DFT results

Zr₅C₂N₃ (space group C2/m), +0.75% uniaxial strain along [100] / SevenNet-0 (machine-learned potential) / energy relative to the unstrained cell: 0.690 meV/atom / uniaxial stress, positive in tension: 2.320 GPa
chalcopyrite BeGeP₂, -3% uniaxial strain along [001] / RPBE / energy relative to the unstrained cell: 6.317 meV/atom / uniaxial stress, positive in tension: -3.602 GPa
tetragonal CsO₂, -3.6% biaxial strain in the (001) plane, other dimensions held / PET-OMAD-S (machine-learned potential) / energy relative to the unstrained cell: 12.71 meV/atom / mean in-plane stress, positive in tension: -2.873 GPa
SnGeSi₁₀ (space group Cm), -2% biaxial strain in the (100) plane / MACE-MPA-0 (machine-learned potential) / energy relative to the unstrained cell: 9.789 meV/atom / mean in-plane stress, positive in tension: -3.635 GPa
ordered GeS₀.₇₅Se₁.₂₅ (space group C2), -2% biaxial strain in the (001) plane / optB88-vdW / energy relative to the unstrained cell: 4.556 meV/atom / mean in-plane stress, positive in tension: -1.449 GPa
MgZnO2 (space group P3m1), -1% biaxial strain in the (0001) plane / PBE / energy relative to the unstrained cell: 1.685 meV/atom / mean in-plane stress, positive in tension: -2.077 GPa
HgGeSb2 (space group R3m), +0.8% uniaxial strain along [0001] / MACE-MPA-0 (machine-learned potential) / energy relative to the unstrained cell: 0.233 meV/atom / uniaxial stress, positive in tension: 0.282 GPa
TaMo2N3 (space group P-3m1), +1.5% biaxial strain in the (10-10) plane, other dimensions held / PET-OMat-S (machine-learned potential) / energy relative to the unstrained cell: 11.97 meV/atom / mean in-plane stress, positive in tension: 11.90 GPa
zinc-blende ZnS (space group F4̄3m), +1% uniaxial strain along [111] / PW91 / energy relative to the unstrained cell: 0.552 meV/atom / uniaxial stress, positive in tension: 0.919 GPa
ZrGe2 (space group Cmcm), +3.6% uniaxial strain along [100] / MACE-MPA-0 (machine-learned potential) / energy relative to the unstrained cell: 12.90 meV/atom / uniaxial stress, positive in tension: 6.038 GPa
RuCoNiSi6 (space group P3m1), -0.75% biaxial strain in the (0001) plane / PET-OMat-S (machine-learned potential) / energy relative to the unstrained cell: 0.639 meV/atom / mean in-plane stress, positive in tension: -1.035 GPa
BaSrZr2O6 (space group P4/mmm), +2.25% shear strain between [100] and [001] / PBEsol / energy relative to the unstrained cell: 1.753 meV/atom / shear stress: 1.736 GPa
SiC₇ (space group P4̄3m), +2.4% biaxial strain in the (001) plane / r2SCAN / energy relative to the unstrained cell: 18.98 meV/atom / mean in-plane stress, positive in tension: 18.49 GPa
PdNi2 (space group Immm), +2% biaxial strain in the (010) plane / SevenNet-l3i5 (machine-learned potential) / energy relative to the unstrained cell: 3.120 meV/atom / mean in-plane stress, positive in tension: 1.870 GPa
KAlTe₂ (space group I4/mcm), -2% biaxial strain in the (001) plane / MACE-MPA-0 (machine-learned potential) / energy relative to the unstrained cell: 2.936 meV/atom / mean in-plane stress, positive in tension: -0.731 GPa
MgZn₂O₃ (space group P3m1), +2.25% biaxial strain in the (0001) plane / SevenNet-l3i5 (machine-learned potential) / energy relative to the unstrained cell: 7.318 meV/atom / mean in-plane stress, positive in tension: 4.093 GPa
ordered Sn₀.₃Si₀.₇ (space group R3m), +0.75% biaxial strain in the (0001) plane / LDA / energy relative to the unstrained cell: 1.322 meV/atom / mean in-plane stress, positive in tension: 1.242 GPa
VCo₃N (space group Pm3̄m), +1.5% biaxial strain in the (001) plane, other dimensions held / PET-OMat-S (machine-learned potential) / energy relative to the unstrained cell: 7.626 meV/atom / mean in-plane stress, positive in tension: 7.320 GPa
ordered Rb₀.₅Li₀.₅F (space group C2/c), +1% uniaxial strain along [100] / PET-MAD-S 1.6 (machine-learned potential) / energy relative to the unstrained cell: 0.281 meV/atom / uniaxial stress, positive in tension: 0.575 GPa
L11 PtCu, -1% biaxial strain in the (0001) plane / PBE (remark: doubtful) / energy relative to the unstrained cell: 3.286 meV/atom
TiNi₄Al (space group F4̄3m), -2.4% biaxial strain in the (001) plane, other dimensions held / MEAM (force field) / energy relative to the unstrained cell: 18.36 meV/atom / mean in-plane stress, positive in tension: -10.61 GPa
ScGaO3 (space group R3c), -2% biaxial strain in the (0001) plane / PBE (remark: doubtful) / energy relative to the unstrained cell: 10.88 meV/atom
ordered Ta₀.₇₅Nb₀.₂₅Ru (space group I4/mmm), +3.6% uniaxial strain along [001] / MACE-MPA-0 (machine-learned potential) / energy relative to the unstrained cell: 19.83 meV/atom / uniaxial stress, positive in tension: 10.64 GPa
3R-MoSe₂, -2% biaxial strain in the (0001) plane / LDA / energy relative to the unstrained cell: 11.85 meV/atom / mean in-plane stress, positive in tension: -4.918 GPa
SiSe2 (space group Ibam), -3.6% uniaxial strain along [001], other dimensions held / PET-OMAD-S+D3(BJ) (machine-learned potential) / energy relative to the unstrained cell: 11.18 meV/atom / uniaxial stress, positive in tension: -4.063 GPa
ZnO, -0.75% biaxial strain in the (0001) plane / PBE+D3(BJ) / energy relative to the unstrained cell: 1.060 meV/atom / mean in-plane stress, positive in tension: -1.596 GPa
NaNbSe2 (space group P63/mmc), +2.4% biaxial strain in the (0001) plane / MACE-MPA-0 (machine-learned potential) / energy relative to the unstrained cell: 13.68 meV/atom / mean in-plane stress, positive in tension: 4.211 GPa
tsumoite (BiTe), +2.4% biaxial strain in the (0001) plane / GFN1-xTB (tight binding) / energy relative to the unstrained cell: 5.400 meV/atom / mean in-plane stress, positive in tension: 1.185 GPa
tetragonal PbTiO₃ (space group P4mm), -0.5% biaxial strain in the (001) plane / PBE / energy relative to the unstrained cell: 0.343 meV/atom / mean in-plane stress, positive in tension: -0.805 GPa
delta-MoN (space group P63mc), -0.75% biaxial strain in the (0001) plane / PET-OMat-S (machine-learned potential) / energy relative to the unstrained cell: 1.796 meV/atom / mean in-plane stress, positive in tension: -3.746 GPa
TiTaVSi₆ (space group P2), +1% uniaxial strain along [010] / PET-MAD-S 1.6 (machine-learned potential) / energy relative to the unstrained cell: 1.398 meV/atom / uniaxial stress, positive in tension: 3.404 GPa
GaN, -0.75% biaxial strain in the (0001) plane / GFN1-xTB (tight binding) / energy relative to the unstrained cell: 0.992 meV/atom / mean in-plane stress, positive in tension: -1.651 GPa